DFT results

zinc-blende SiGe in #216, vanadium interstitial defect, alloy with ordered site occupancy, spin-only moment 2 μ_B at charge state +1, 1 μ_B at charge state 0, higher-energy metastable configuration at charge state +1; HISS (remark: a lower electronic state was found; the spin is unsure; such values missed their lab check); emission FWHM at 0 K for hole capture in charge state 0 0.12 eV
baddeleyite-type HfO2, nitrogen atom occupying an oxygen lattice site (N(O)), at the O site with 3 Hf neighbors (average distance 2.08 Å), spin moment 1 μB in the 0 charge state and 0 μB in the -1 charge state, with the -1 charge state in a metastable structure; HISS (remark: one charge is never the lowest (negative U); the host also self-traps holes; such values missed their lab check); emission FWHM at 0 K for hole capture in charge state -1 0.55 eV
4H-SiC, silver atom occupying a silicon lattice site (Ag(Si)), at the h site of Si, total magnetic moment 1 μ_B for q = -2 and 0 μ_B for q = -3, metastable configuration for q = -3; HSE06 (remark: such values missed their lab check); emission FWHM at 0 K for hole capture in charge state -3 0.32 eV
α-quartz SiO2 in #154, copper atom occupying a silicon lattice site (Cu(Si)), overall spin moment 3 μB when the defect charge is 0, 2 μB when it is -1; r2SCAN (remark: such values missed their lab check); free-to-bound emission linewidth at 0 K (electron capture in charge state 0) 0.55 eV; emission FWHM at 0 K for hole capture in charge state -1 0.52 eV
wurtzite GaN in P63mc, Pt on Ga's site, net spin 3 μB at charge 0 and 2 μB at charge -1; HISS (remark: such values missed their lab check); emission FWHM at 0 K for hole capture in charge state -1 0.36 eV
β-Si3N4 in P63/m, Sb on N's site, on the N site with 3 Si neighbours at a mean 1.74 Å, net spin 0 μB at charge 0 and 1 μB at charge -1; r2SCAN (remark: it has rearranged away from the named sites; one charge is never the lowest (negative U); such values missed their lab check); emission FWHM at 0 K for hole capture in charge state -1 0.70 eV
alpha-Al2O3, iron atom occupying an aluminum lattice site (Fe(Al)), overall spin moment 4 μB when the defect charge is -1, 3 μB when it is -2; DD-r²SCAN (remark: such values missed their lab check); emission FWHM at 0 K for hole capture in charge state -2 0.70 eV
Si-I, rhenium interstitial defect (Re(i)), overall spin moment 0 μB when the defect charge is +1, 1 μB when it is 0; DD-r²SCAN (remark: such values missed their lab check); free-to-bound emission linewidth at 0 K (electron capture in charge state +1) 0.06 eV; emission FWHM at 0 K for hole capture in charge state 0 0.06 eV